DFT results

tetragonal NbIr2Cu intermetallic (No. 139)
functional: PBEsol+DMFT
largest lasting magnetic moment of any d shell in the paramagnetic regime: 0.033 μB
highest instantaneous on-site magnetic moment of the d electrons: 1.679 μB
quasiparticle mass renormalisation: 1.018

rhombohedral V2GeO (No. 160)
functional: MACE-MPA-0 (machine-learned potential)
remark: doubtful: it relaxed to a cell whose proportions differ from the given one's by over 8%
G_VRH: 46.60 GPa
E_VRH: 125.1 GPa
elastic modulus C11: 217.6 GPa
elastic modulus C12: 130.2 GPa
elastic modulus C13: 77.95 GPa
elastic modulus C33: 196.1 GPa